Relaxed structures from a DFT study of these cases:
- H2O adsorbed on a full inhibitor layer of chlorotrimethylsilane (bound by SiMe3Cl → SiC3H8Cl* + ½ H2; 2.5 per nm²) on bare Ru(0001)
- the reaction C3H8ClSi* + H2O → SiMe3Cl + OH* at a full inhibitor layer of chlorotrimethylsilane (bound by SiMe3Cl → SiC3H8Cl* + ½ H2; 2.5 per nm²) on bare Ru(0001)

They can include metastable forms and reference structures, such as a clean host or a free molecule. Learned potentials proposed many of the starting structures, and made any amorphous part.

A slab (C12Cl4H32Ru100Si4), relaxed in r2SCAN+rVV10 with the first 50 atoms held:
152
Lattice="13.485 0 0 -6.7425 11.6784 0 0 0 27.5" pbc="T T F"
Ru 0 1.557 6
Ru 2.697 1.557 6
Ru 5.394 1.557 6
Ru 8.091 1.557 6
Ru 10.788 1.557 6
Ru -1.349 3.893 6
Ru 1.348 3.893 6
Ru 4.045 3.893 6
Ru 6.742 3.893 6
Ru 9.439 3.893 6
Ru -2.697 6.229 6
Ru 0 6.229 6
Ru 2.697 6.229 6
Ru 5.394 6.229 6
Ru 8.091 6.229 6
Ru -4.046 8.564 6
Ru -1.349 8.564 6
Ru 1.348 8.564 6
Ru 4.045 8.564 6
Ru 6.742 8.564 6
Ru -5.394 10.9 6
Ru -2.697 10.9 6
Ru 0 10.9 6
Ru 2.697 10.9 6
Ru 5.394 10.9 6
Ru 1.348 0.779 8.126
Ru 4.045 0.779 8.126
Ru 6.742 0.779 8.126
Ru 9.439 0.779 8.126
Ru 12.136 0.779 8.126
Ru 0 3.114 8.126
Ru 2.697 3.114 8.126
Ru 5.394 3.114 8.126
Ru 8.091 3.114 8.126
Ru 10.788 3.114 8.126
Ru -1.349 5.45 8.126
Ru 1.348 5.45 8.126
Ru 4.045 5.45 8.126
Ru 6.742 5.45 8.126
Ru 9.439 5.45 8.126
Ru -2.697 7.786 8.126
Ru 0 7.786 8.126
Ru 2.697 7.786 8.126
Ru 5.394 7.786 8.126
Ru 8.091 7.786 8.126
Ru -4.046 10.121 8.126
Ru -1.349 10.121 8.126
Ru 1.348 10.121 8.126
Ru 4.045 10.121 8.126
Ru 6.742 10.121 8.126
Ru 2.705 1.542 10.212
Ru -0.001 1.573 10.206
Ru 5.378 1.558 10.231
Ru 8.086 1.569 10.246
Ru -1.347 3.897 10.238
Ru 1.346 3.889 10.237
Ru 4.044 3.888 10.245
Ru 6.742 3.899 10.247
Ru 0.004 6.226 10.248
Ru -4.058 8.557 10.226
Ru 6.739 8.563 10.247
Ru -0.006 10.899 10.244
Ru 2.704 10.903 10.248
Ru 10.807 1.549 10.279
Ru 9.437 3.888 10.253
Ru -2.692 6.227 10.264
Ru 2.697 6.239 10.257
Ru 5.406 6.234 10.253
Ru 8.093 6.227 10.253
Ru 1.354 8.545 10.267
Ru -1.342 8.565 10.253
Ru 4.045 8.567 10.268
Ru -5.408 10.9 10.258
Ru -2.694 10.902 10.25
Ru 5.389 10.918 10.275
Ru 6.761 0.744 12.299
Ru 1.395 0.799 12.316
Ru 4.037 0.772 12.279
Ru 9.405 0.81 12.311
Ru 5.434 3.082 12.332
Ru 8.115 3.141 12.277
Ru 10.782 3.126 12.293
Ru 2.728 3.165 12.307
Ru -1.319 5.389 12.295
Ru 4.064 5.442 12.322
Ru 9.463 5.415 12.338
Ru 6.748 5.474 12.281
Ru -2.726 7.814 12.285
Ru -0.025 7.799 12.345
Ru 2.717 7.792 12.301
Ru 5.414 7.777 12.288
Ru -4.047 10.116 12.31
Ru -1.373 10.142 12.274
Ru 1.326 10.138 12.282
Ru 6.741 10.094 12.291
Ru -0.028 3.153 12.364
Ru 8.095 7.794 12.354
Ru 4.046 10.091 12.353
Ru 12.154 0.773 12.513
Ru 1.382 5.448 12.528
C 0.059 1.689 13.768
C 2.715 4.5 13.851
H 1.077 1.071 14.046
C 7.821 0.195 14.084
H 3.641 5.159 14.147
C -4.177 8.362 14.063
H -3.085 8.046 14.214
H 8.821 0.644 14.339
H -4.192 9.422 14.425
H 1.141 10.801 14.403
Si 11.932 0.027 14.711
Si 0.963 6.186 14.707
H -0.088 2.118 14.768
Cl 5.935 2.926 14.845
H 2.52 4.015 14.814
Cl -0.312 8.066 14.829
Cl 9.406 5.356 14.947
H 6.348 6.421 14.937
Cl 3.81 9.942 14.86
H 4.29 0.183 14.998
H 7.065 10.075 15.007
Si 6.638 0.932 15.337
H 3.138 7.334 15.259
H -1.104 4.932 15.354
Si 8.619 7.286 15.433
H 10.381 1.825 15.519
H -1.427 10.538 15.548
C 6.611 10.857 15.627
C 6.797 7.053 15.709
H 6.264 8.006 15.694
C -1.633 11.605 15.675
C -0.125 5.11 15.804
C 2.35 6.823 15.816
H 0.357 4.137 15.944
H -6.085 11.565 15.892
C 11.134 1.18 15.975
H 2.812 5.978 16.337
H 11.899 1.831 16.41
H 6.235 10.393 16.543
H 1.957 7.512 16.566
H 4.779 0.095 16.704
H 6.64 6.582 16.684
H 10.676 0.615 16.789
H 8.35 2.018 16.767
H -0.264 5.573 16.785
C 7.53 1.317 16.928
H -2.944 7.778 16.91
C -4.027 7.73 17.037
H 7.95 0.396 17.343
H -4.374 8.714 17.368
H 6.847 1.748 17.664
H 9.23 7.01 17.826

A slab (C12Cl4H34ORu100Si4), relaxed in r2SCAN+rVV10 with the first 50 atoms held:
155
Lattice="13.485 0 0 -6.7425 11.6784 0 0 0 27.5" pbc="T T F"
Ru 0 1.557 6
Ru 2.697 1.557 6
Ru 5.394 1.557 6
Ru 8.091 1.557 6
Ru 10.788 1.557 6
Ru -1.349 3.893 6
Ru 1.348 3.893 6
Ru 4.045 3.893 6
Ru 6.742 3.893 6
Ru 9.439 3.893 6
Ru -2.697 6.229 6
Ru 0 6.229 6
Ru 2.697 6.229 6
Ru 5.394 6.229 6
Ru 8.091 6.229 6
Ru -4.046 8.564 6
Ru -1.349 8.564 6
Ru 1.348 8.564 6
Ru 4.045 8.564 6
Ru 6.742 8.564 6
Ru -5.394 10.9 6
Ru -2.697 10.9 6
Ru 0 10.9 6
Ru 2.697 10.9 6
Ru 5.394 10.9 6
Ru 1.348 0.779 8.126
Ru 4.045 0.779 8.126
Ru 6.742 0.779 8.126
Ru 9.439 0.779 8.126
Ru 12.136 0.779 8.126
Ru 0 3.114 8.126
Ru 2.697 3.114 8.126
Ru 5.394 3.114 8.126
Ru 8.091 3.114 8.126
Ru 10.788 3.114 8.126
Ru -1.349 5.45 8.126
Ru 1.348 5.45 8.126
Ru 4.045 5.45 8.126
Ru 6.742 5.45 8.126
Ru 9.439 5.45 8.126
Ru -2.697 7.786 8.126
Ru 0 7.786 8.126
Ru 2.697 7.786 8.126
Ru 5.394 7.786 8.126
Ru 8.091 7.786 8.126
Ru -4.046 10.121 8.126
Ru -1.349 10.121 8.126
Ru 1.348 10.121 8.126
Ru 4.045 10.121 8.126
Ru 6.742 10.121 8.126
Ru 2.696 1.548 10.214
Ru 0.012 1.56 10.205
Ru 8.096 1.557 10.241
Ru -1.341 3.903 10.247
Ru 1.351 3.897 10.243
Ru 4.04 3.885 10.248
Ru 0.003 6.228 10.247
Ru -4.06 8.553 10.231
Ru 4.042 8.565 10.236
Ru 6.744 8.557 10.249
Ru -2.703 10.885 10.246
Ru 2.698 10.913 10.25
Ru 10.791 1.548 10.25
Ru 5.402 1.564 10.252
Ru 6.749 3.897 10.252
Ru 9.438 3.886 10.254
Ru -2.694 6.221 10.266
Ru 2.686 6.237 10.256
Ru 5.407 6.225 10.256
Ru 8.09 6.223 10.254
Ru 1.337 8.545 10.282
Ru -1.341 8.564 10.263
Ru -5.4 10.904 10.259
Ru 0.006 10.907 10.253
Ru 5.388 10.915 10.257
Ru 1.369 0.788 12.315
Ru 4.041 0.77 12.277
Ru 6.691 0.776 12.324
Ru 9.443 0.807 12.298
Ru -0.034 3.104 12.314
Ru 5.435 3.133 12.344
Ru 8.109 3.085 12.284
Ru 10.769 3.105 12.286
Ru 2.707 3.171 12.299
Ru -1.341 5.408 12.291
Ru 4.047 5.417 12.307
Ru 9.446 5.408 12.336
Ru 6.746 5.465 12.284
Ru -2.729 7.801 12.28
Ru -0.042 7.77 12.344
Ru 2.725 7.811 12.305
Ru 5.41 7.786 12.298
Ru -4.082 10.099 12.308
Ru 1.352 10.139 12.317
Ru 4.055 10.116 12.301
Ru 6.751 10.123 12.275
Ru -1.341 10.152 12.287
Ru 12.141 0.782 12.431
Ru 8.105 7.786 12.352
Ru 1.353 5.434 12.549
C 0.035 1.552 13.936
C 2.679 4.498 13.865
C 5.451 0.151 14.028
C -4.174 8.354 14.072
H 4.337 0.43 14.168
H 1.027 1.066 14.242
H 3.571 5.18 14.173
H -3.071 8.075 14.201
H 0.036 2.624 14.288
Cl 4.065 8.572 14.285
H -4.216 9.417 14.429
H -1.265 10.754 14.365
O 1.385 10.182 14.567
Si 12.12 0.563 14.756
H 2.519 3.945 14.799
Si 0.82 5.903 14.773
H 0.937 9.352 14.829
H 2.326 10.034 14.751
Cl 5.524 3.166 14.935
Cl 9.43 5.333 14.934
Cl -0.472 7.806 14.897
H 6.364 6.569 14.983
H 8.473 1.368 15.055
H 6.757 10.181 15.067
H -1.249 4.508 15.172
Si 6.056 1.169 15.467
Si 8.694 7.265 15.462
H 10.712 2.47 15.558
C -0.358 4.788 15.736
C 6.141 10.814 15.715
C 6.893 7.031 15.82
H 2.77 7.148 15.817
C 7.84 1.236 15.935
C 11.19 1.599 16.009
H 0.168 3.869 16.016
H 6.41 7.987 16.031
C 2.005 6.446 16.139
H 5.379 10.181 16.174
H 8.131 0.313 16.44
H 10.421 1.014 16.513
H 2.511 5.567 16.548
H 6.773 11.218 16.514
H 8.006 2.076 16.614
H -0.667 5.287 16.659
H 6.793 6.39 16.701
H 3.948 0.905 16.75
H 11.898 1.942 16.771
H 1.427 6.901 16.948
H -2.81 7.738 16.873
C 5.013 0.811 16.973
C -3.889 7.688 17.039
H -1.544 11.465 17.312
H -4.223 8.665 17.401
H 5.254 1.486 17.798
H 9.398 6.954 17.823

A slab (C12Cl4H34ORu100Si4), relaxed in r2SCAN+rVV10 with the first 50 atoms held:
155
Lattice="13.485 0 0 -6.7425 11.6784 0 0 0 27.5" pbc="T T F"
Ru 0 1.557 6
Ru 2.697 1.557 6
Ru 5.394 1.557 6
Ru 8.091 1.557 6
Ru 10.788 1.557 6
Ru -1.349 3.893 6
Ru 1.348 3.893 6
Ru 4.045 3.893 6
Ru 6.742 3.893 6
Ru 9.439 3.893 6
Ru -2.697 6.229 6
Ru 0 6.229 6
Ru 2.697 6.229 6
Ru 5.394 6.229 6
Ru 8.091 6.229 6
Ru -4.046 8.564 6
Ru -1.349 8.564 6
Ru 1.348 8.564 6
Ru 4.045 8.564 6
Ru 6.742 8.564 6
Ru -5.394 10.9 6
Ru -2.697 10.9 6
Ru 0 10.9 6
Ru 2.697 10.9 6
Ru 5.394 10.9 6
Ru 1.348 0.779 8.126
Ru 4.045 0.779 8.126
Ru 6.742 0.779 8.126
Ru 9.439 0.779 8.126
Ru 12.136 0.779 8.126
Ru 0 3.114 8.126
Ru 2.697 3.114 8.126
Ru 5.394 3.114 8.126
Ru 8.091 3.114 8.126
Ru 10.788 3.114 8.126
Ru -1.349 5.45 8.126
Ru 1.348 5.45 8.126
Ru 4.045 5.45 8.126
Ru 6.742 5.45 8.126
Ru 9.439 5.45 8.126
Ru -2.697 7.786 8.126
Ru 0 7.786 8.126
Ru 2.697 7.786 8.126
Ru 5.394 7.786 8.126
Ru 8.091 7.786 8.126
Ru -4.046 10.121 8.126
Ru -1.349 10.121 8.126
Ru 1.348 10.121 8.126
Ru 4.045 10.121 8.126
Ru 6.742 10.121 8.126
Ru 2.703 1.542 10.209
Ru -0.002 1.574 10.206
Ru 5.382 1.561 10.228
Ru -1.343 3.894 10.243
Ru 1.346 3.89 10.236
Ru 4.045 3.89 10.243
Ru 9.438 3.896 10.25
Ru 0.008 6.229 10.241
Ru 8.089 6.225 10.239
Ru -4.06 8.556 10.228
Ru 6.74 8.564 10.25
Ru -0.007 10.903 10.244
Ru 10.801 1.546 10.273
Ru 8.084 1.568 10.254
Ru 6.74 3.895 10.27
Ru -2.692 6.231 10.255
Ru 2.697 6.242 10.256
Ru 5.409 6.235 10.254
Ru 1.355 8.547 10.266
Ru -1.344 8.565 10.255
Ru 4.046 8.567 10.27
Ru -5.409 10.898 10.261
Ru -2.698 10.903 10.251
Ru 2.704 10.903 10.252
Ru 5.39 10.917 10.276
Ru 6.756 0.737 12.301
Ru 1.392 0.8 12.314
Ru 4.035 0.77 12.272
Ru 9.416 0.794 12.297
Ru 5.411 3.069 12.33
Ru 2.723 3.17 12.296
Ru 8.124 3.151 12.324
Ru 10.796 3.15 12.285
Ru -1.334 5.395 12.293
Ru 4.068 5.44 12.322
Ru 9.486 5.437 12.285
Ru 6.758 5.49 12.287
Ru -2.73 7.802 12.291
Ru -0.024 7.793 12.341
Ru 2.717 7.793 12.302
Ru 5.421 7.774 12.293
Ru -4.053 10.113 12.315
Ru -1.371 10.142 12.272
Ru 1.322 10.136 12.283
Ru 6.738 10.094 12.294
Ru -0.025 3.158 12.363
Ru 8.097 7.776 12.381
Ru 4.048 10.094 12.357
Ru 12.147 0.777 12.516
Ru 1.387 5.45 12.525
C 0.06 1.689 13.762
C 2.714 4.5 13.847
H 1.069 1.056 14.044
C -4.169 8.429 14.044
C 7.755 0.141 14.101
H 3.643 5.153 14.147
H -3.089 8.085 14.214
H -4.135 9.537 14.3
H 8.729 0.619 14.369
H 1.119 10.733 14.369
O 8.282 3.261 14.57
Si 11.878 0.071 14.721
Si 0.982 6.145 14.723
H -0.078 2.124 14.761
H 2.518 4.004 14.805
H 8.875 4.008 14.77
Cl -0.311 7.99 14.828
Cl 5.388 2.524 14.932
H 7.401 3.549 14.865
Cl 3.791 9.964 14.869
H -2.052 10.781 14.873
H 7.094 10.225 15.029
H 6.545 6.39 15.07
H -1.032 4.804 15.339
H 3.125 7.351 15.271
Si 6.525 0.701 15.394
H 6.168 8.047 15.519
H 10.115 1.639 15.58
Si 8.611 7.651 15.605
C 6.563 10.943 15.664
C -0.075 5.033 15.813
Cl 9.686 5.838 15.817
C 2.363 6.803 15.828
C 6.815 7.199 15.755
C -1.543 11.138 15.774
H 0.55 0.009 15.994
C 11.045 1.219 15.962
H 0.449 4.088 15.985
H 11.709 2.06 16.183
H 2.86 5.967 16.329
H -1.1 10.281 16.288
H -2.293 11.586 16.43
H 6.183 10.413 16.541
H 1.956 7.466 16.595
H 8.072 2.014 16.839
H -0.265 5.506 16.781
H 6.61 6.882 16.783
H 10.839 0.695 16.899
C 7.358 1.204 16.982
H -3.236 8.795 17.048
H -4.783 9.652 17.039
C -4.319 8.663 17.068
H 7.904 0.34 17.372
H 6.623 1.51 17.731
H -4.592 8.184 18.01

A slab (C12Cl4H32Ru100Si4), relaxed in r2SCAN+rVV10 with the first 50 atoms held:
152
Lattice="13.485 0 0 -6.7425 11.6784 0 0 0 27.5" pbc="T T F"
Ru 0 1.557 6
Ru 2.697 1.557 6
Ru 5.394 1.557 6
Ru 8.091 1.557 6
Ru 10.788 1.557 6
Ru -1.349 3.893 6
Ru 1.348 3.893 6
Ru 4.045 3.893 6
Ru 6.742 3.893 6
Ru 9.439 3.893 6
Ru -2.697 6.229 6
Ru 0 6.229 6
Ru 2.697 6.229 6
Ru 5.394 6.229 6
Ru 8.091 6.229 6
Ru -4.046 8.564 6
Ru -1.349 8.564 6
Ru 1.348 8.564 6
Ru 4.045 8.564 6
Ru 6.742 8.564 6
Ru -5.394 10.9 6
Ru -2.697 10.9 6
Ru 0 10.9 6
Ru 2.697 10.9 6
Ru 5.394 10.9 6
Ru 1.348 0.779 8.126
Ru 4.045 0.779 8.126
Ru 6.742 0.779 8.126
Ru 9.439 0.779 8.126
Ru 12.136 0.779 8.126
Ru 0 3.114 8.126
Ru 2.697 3.114 8.126
Ru 5.394 3.114 8.126
Ru 8.091 3.114 8.126
Ru 10.788 3.114 8.126
Ru -1.349 5.45 8.126
Ru 1.348 5.45 8.126
Ru 4.045 5.45 8.126
Ru 6.742 5.45 8.126
Ru 9.439 5.45 8.126
Ru -2.697 7.786 8.126
Ru 0 7.786 8.126
Ru 2.697 7.786 8.126
Ru 5.394 7.786 8.126
Ru 8.091 7.786 8.126
Ru -4.046 10.121 8.126
Ru -1.349 10.121 8.126
Ru 1.348 10.121 8.126
Ru 4.045 10.121 8.126
Ru 6.742 10.121 8.126
Ru 2.705 1.542 10.212
Ru -0.002 1.574 10.206
Ru 5.377 1.559 10.231
Ru 8.086 1.569 10.246
Ru -1.347 3.897 10.237
Ru 1.346 3.889 10.237
Ru 4.043 3.888 10.245
Ru 6.742 3.899 10.246
Ru 0.004 6.227 10.248
Ru -4.058 8.558 10.225
Ru 6.738 8.564 10.247
Ru -0.007 10.9 10.243
Ru 2.703 10.904 10.248
Ru 10.807 1.549 10.28
Ru 9.437 3.888 10.253
Ru -2.692 6.227 10.264
Ru 2.696 6.239 10.257
Ru 5.406 6.234 10.253
Ru 8.092 6.227 10.254
Ru 1.354 8.546 10.267
Ru -1.342 8.565 10.253
Ru 4.045 8.567 10.267
Ru -5.408 10.9 10.259
Ru -2.695 10.902 10.251
Ru 5.388 10.918 10.276
Ru 6.762 0.744 12.298
Ru 1.395 0.8 12.316
Ru 4.036 0.773 12.279
Ru 9.405 0.81 12.311
Ru 5.433 3.081 12.332
Ru 8.116 3.14 12.276
Ru 10.782 3.126 12.293
Ru 2.73 3.166 12.308
Ru -1.319 5.39 12.296
Ru 4.063 5.443 12.322
Ru 9.462 5.417 12.337
Ru 6.747 5.475 12.281
Ru -2.726 7.814 12.285
Ru -0.026 7.8 12.346
Ru 2.718 7.792 12.302
Ru 5.415 7.778 12.288
Ru -4.048 10.117 12.309
Ru -1.372 10.141 12.273
Ru 1.326 10.138 12.281
Ru 6.741 10.095 12.292
Ru -0.028 3.155 12.364
Ru 8.094 7.793 12.355
Ru 4.047 10.092 12.353
Ru 12.153 0.773 12.512
Ru 1.382 5.447 12.527
C 0.058 1.69 13.767
C 2.716 4.501 13.85
H 1.069 1.067 14.048
C 7.813 0.197 14.088
H 3.642 5.161 14.146
C -4.177 8.363 14.062
H -3.082 8.051 14.209
H 8.813 0.646 14.342
H -4.194 9.424 14.422
H 1.134 10.803 14.405
Si 11.924 0.032 14.711
Si 0.955 6.199 14.7
H -0.089 2.123 14.765
Cl 5.943 2.93 14.848
H 2.519 4.02 14.815
Cl -0.308 8.089 14.828
Cl 9.395 5.353 14.944
H 6.339 6.486 14.949
Cl 3.809 9.943 14.858
H 4.289 0.175 14.97
H 7.067 10.092 15.025
Si 6.63 0.933 15.341
H -1.126 4.968 15.348
H 3.128 7.345 15.26
Si 8.633 7.29 15.44
H 10.364 1.826 15.512
H -1.442 10.548 15.587
C 6.603 10.873 15.638
C 6.815 7.07 15.743
C -1.649 11.618 15.674
C -0.142 5.128 15.793
C 2.343 6.826 15.814
H 6.299 8.032 15.793
H 0.326 4.147 15.921
H -6.1 11.588 15.906
C 11.12 1.186 15.97
H 2.807 5.977 16.324
H 11.882 1.842 16.401
H 1.95 7.506 16.571
H 6.224 10.411 16.554
H 4.74 0.143 16.689
H 6.674 6.552 16.696
H 10.666 0.622 16.787
H 8.341 2.005 16.784
H -0.269 5.583 16.78
C 7.52 1.303 16.937
H -2.902 7.754 16.887
C -3.984 7.724 17.032
H 7.939 0.378 17.344
H -4.308 8.714 17.367
H 6.838 1.728 17.677
H 9.275 7.008 17.825

A slab (C12Cl4H32Ru100Si4), relaxed in r2SCAN+rVV10 with the first 50 atoms held:
152
Lattice="13.485 0 0 -6.7425 11.6784 0 0 0 27.5" pbc="T T F"
Ru 0 1.557 6
Ru 2.697 1.557 6
Ru 5.394 1.557 6
Ru 8.091 1.557 6
Ru 10.788 1.557 6
Ru -1.349 3.893 6
Ru 1.348 3.893 6
Ru 4.045 3.893 6
Ru 6.742 3.893 6
Ru 9.439 3.893 6
Ru -2.697 6.229 6
Ru 0 6.229 6
Ru 2.697 6.229 6
Ru 5.394 6.229 6
Ru 8.091 6.229 6
Ru -4.046 8.564 6
Ru -1.349 8.564 6
Ru 1.348 8.564 6
Ru 4.045 8.564 6
Ru 6.742 8.564 6
Ru -5.394 10.9 6
Ru -2.697 10.9 6
Ru 0 10.9 6
Ru 2.697 10.9 6
Ru 5.394 10.9 6
Ru 1.348 0.779 8.126
Ru 4.045 0.779 8.126
Ru 6.742 0.779 8.126
Ru 9.439 0.779 8.126
Ru 12.136 0.779 8.126
Ru 0 3.114 8.126
Ru 2.697 3.114 8.126
Ru 5.394 3.114 8.126
Ru 8.091 3.114 8.126
Ru 10.788 3.114 8.126
Ru -1.349 5.45 8.126
Ru 1.348 5.45 8.126
Ru 4.045 5.45 8.126
Ru 6.742 5.45 8.126
Ru 9.439 5.45 8.126
Ru -2.697 7.786 8.126
Ru 0 7.786 8.126
Ru 2.697 7.786 8.126
Ru 5.394 7.786 8.126
Ru 8.091 7.786 8.126
Ru -4.046 10.121 8.126
Ru -1.349 10.121 8.126
Ru 1.348 10.121 8.126
Ru 4.045 10.121 8.126
Ru 6.742 10.121 8.126
Ru 2.7 1.543 10.207
Ru -0.002 1.576 10.203
Ru 5.39 1.558 10.248
Ru 8.092 1.565 10.246
Ru -1.343 3.899 10.234
Ru 1.346 3.888 10.237
Ru 4.043 3.886 10.243
Ru 6.744 3.901 10.244
Ru 0.005 6.225 10.247
Ru -4.06 8.557 10.226
Ru 6.736 8.561 10.248
Ru -0.001 10.912 10.234
Ru 2.699 10.907 10.247
Ru 10.802 1.546 10.261
Ru 9.433 3.891 10.254
Ru -2.694 6.227 10.267
Ru 2.694 6.239 10.256
Ru 5.406 6.233 10.252
Ru 8.091 6.225 10.254
Ru 1.348 8.548 10.268
Ru -1.346 8.565 10.261
Ru 4.047 8.565 10.265
Ru -5.41 10.9 10.261
Ru -2.703 10.896 10.25
Ru 5.391 10.914 10.274
Ru 1.38 0.797 12.319
Ru 3.999 0.794 12.269
Ru 6.735 0.75 12.324
Ru 9.443 0.813 12.29
Ru 5.436 3.088 12.333
Ru 8.117 3.095 12.281
Ru 10.769 3.116 12.288
Ru 2.729 3.162 12.306
Ru -1.321 5.391 12.295
Ru 4.056 5.441 12.318
Ru 9.456 5.415 12.336
Ru 6.743 5.475 12.283
Ru -2.729 7.813 12.284
Ru -0.025 7.781 12.345
Ru 2.714 7.791 12.296
Ru 5.416 7.774 12.29
Ru -4.067 10.115 12.309
Ru 1.334 10.138 12.284
Ru 4.028 10.098 12.349
Ru 6.737 10.091 12.292
Ru -1.332 10.158 12.297
Ru -0.033 3.154 12.365
Ru 8.092 7.791 12.354
Ru 12.125 0.771 12.493
Ru 1.375 5.442 12.535
C 0.022 1.678 13.757
C 2.723 4.498 13.849
H 1.015 1.025 14.047
H 3.648 5.163 14.14
C -4.178 8.382 14.054
C -0.227 11.218 14.104
H -3.085 8.077 14.211
H -1.066 10.453 14.24
H -4.209 9.445 14.411
H 0.687 10.725 14.493
Si 11.724 0.073 14.681
H -0.138 2.089 14.762
Cl 5.89 2.909 14.846
H 2.554 3.993 14.808
Si 0.99 6.066 14.754
Cl 3.564 10.018 14.84
H 3.485 0.566 14.891
Cl 9.39 5.373 14.943
Cl -0.364 7.853 14.851
H 6.331 6.452 14.962
H 6.922 10.23 15.111
H 3.098 7.339 15.281
Si 5.92 0.793 15.353
H 9.844 1.532 15.358
H -1.01 4.727 15.413
Si 8.615 7.307 15.423
H 6.274 8.073 15.641
C 6.789 7.111 15.705
C 6.359 10.959 15.706
C 4.134 0.483 15.773
C 10.812 1.281 15.799
C 2.358 6.769 15.847
H 11.371 2.218 15.886
C -0.03 4.927 15.854
H 0.481 3.969 15.984
H 0.327 0.034 16.056
H -2.725 11.148 16.173
H 2.886 5.952 16.349
H 3.782 1.2 16.518
H 8.05 1.046 16.575
H 1.936 7.422 16.613
H 5.941 10.448 16.577
H 6.619 6.692 16.702
C 7.021 0.809 16.849
H 10.659 0.869 16.8
H -0.173 5.377 16.84
H -2.944 7.794 16.901
C -4.027 7.744 17.029
H 0.276 11.496 17.311
H -4.378 8.724 17.368
H 6.685 1.54 17.586
H 9.233 7.018 17.813

A slab (C9Cl3H25ORu100Si3), relaxed in r2SCAN+rVV10 with the first 50 atoms held:
141
Lattice="13.485 0 0 -6.7425 11.6784 0 0 0 27.5" pbc="T T F"
Ru 0 1.557 6
Ru 2.697 1.557 6
Ru 5.394 1.557 6
Ru 8.091 1.557 6
Ru 10.788 1.557 6
Ru -1.349 3.893 6
Ru 1.348 3.893 6
Ru 4.045 3.893 6
Ru 6.742 3.893 6
Ru 9.439 3.893 6
Ru -2.697 6.229 6
Ru 0 6.229 6
Ru 2.697 6.229 6
Ru 5.394 6.229 6
Ru 8.091 6.229 6
Ru -4.046 8.564 6
Ru -1.349 8.564 6
Ru 1.348 8.564 6
Ru 4.045 8.564 6
Ru 6.742 8.564 6
Ru -5.394 10.9 6
Ru -2.697 10.9 6
Ru 0 10.9 6
Ru 2.697 10.9 6
Ru 5.394 10.9 6
Ru 1.348 0.779 8.126
Ru 4.045 0.779 8.126
Ru 6.742 0.779 8.126
Ru 9.439 0.779 8.126
Ru 12.136 0.779 8.126
Ru 0 3.114 8.126
Ru 2.697 3.114 8.126
Ru 5.394 3.114 8.126
Ru 8.091 3.114 8.126
Ru 10.788 3.114 8.126
Ru -1.349 5.45 8.126
Ru 1.348 5.45 8.126
Ru 4.045 5.45 8.126
Ru 6.742 5.45 8.126
Ru 9.439 5.45 8.126
Ru -2.697 7.786 8.126
Ru 0 7.786 8.126
Ru 2.697 7.786 8.126
Ru 5.394 7.786 8.126
Ru 8.091 7.786 8.126
Ru -4.046 10.121 8.126
Ru -1.349 10.121 8.126
Ru 1.348 10.121 8.126
Ru 4.045 10.121 8.126
Ru 6.742 10.121 8.126
Ru 2.712 1.542 10.212
Ru 0 1.575 10.21
Ru 8.085 1.554 10.246
Ru 1.351 3.88 10.225
Ru 4.041 3.885 10.235
Ru 6.735 3.901 10.247
Ru 9.435 3.898 10.231
Ru 2.693 6.25 10.244
Ru 8.09 6.228 10.25
Ru -4.052 8.559 10.226
Ru -1.346 8.561 10.248
Ru 6.737 8.565 10.244
Ru -2.707 10.902 10.249
Ru -0.002 10.903 10.241
Ru 10.808 1.546 10.256
Ru 5.387 1.557 10.255
Ru -1.342 3.898 10.257
Ru -2.683 6.228 10.286
Ru -0.008 6.239 10.254
Ru 5.407 6.234 10.253
Ru 1.345 8.543 10.254
Ru 4.052 8.567 10.262
Ru -5.405 10.899 10.263
Ru 2.709 10.907 10.275
Ru 5.39 10.914 10.272
Ru 1.39 0.801 12.314
Ru 4.053 0.794 12.29
Ru 6.698 0.808 12.282
Ru 9.427 0.822 12.307
Ru -0.006 3.112 12.335
Ru 5.425 3.083 12.296
Ru 8.1 3.092 12.293
Ru 10.753 3.109 12.295
Ru 2.764 3.152 12.336
Ru -1.333 5.418 12.346
Ru 4.055 5.446 12.325
Ru 9.428 5.447 12.327
Ru 6.739 5.454 12.28
Ru -2.73 7.795 12.309
Ru 2.73 7.783 12.293
Ru 5.415 7.768 12.288
Ru 8.099 7.805 12.343
Ru -4.057 10.114 12.311
Ru 1.332 10.128 12.282
Ru 6.747 10.094 12.291
Ru -1.34 10.16 12.291
Ru 1.417 5.37 12.401
Ru 4.038 10.091 12.351
Ru 12.157 0.749 12.507
Ru -0.007 7.819 12.465
C 0.029 1.684 13.78
O 9.384 2.397 13.845
C 2.692 4.556 13.839
H 1.033 1.062 14.054
C -4.173 8.388 14.053
H 3.579 5.261 14.152
H -3.094 8.028 14.23
Si 0.415 6.269 14.291
Cl -0.067 9.521 14.264
H -4.156 9.451 14.411
H -1.69 4.776 14.591
Si 5.134 11.597 14.674
H -0.14 2.082 14.79
H 9.311 2.449 14.803
H 2.441 4.134 14.817
Cl 3.772 9.81 14.827
Cl 9.165 5.373 14.913
H 6.248 6.459 14.949
H 7.166 10.131 14.935
C -0.934 5.291 15.201
Si 8.509 7.352 15.393
H 2.299 7.51 15.393
H 6.147 8.139 15.452
C 6.672 7.201 15.632
C 6.598 10.811 15.58
C 1.424 6.951 15.73
H -0.414 4.506 15.764
H 9.928 0.844 15.913
H 11.256 2.03 15.878
H -1.466 5.938 15.905
H -6.194 11.583 15.926
C 11.01 0.97 15.985
H 1.767 6.118 16.352
H 0.818 7.611 16.357
H 6.241 10.253 16.448
H 6.473 6.883 16.661
H -3.076 7.772 16.938
H 11.312 0.643 16.983
C -4.163 7.728 17.028
H -4.509 8.705 17.38
H 9.063 6.988 17.788
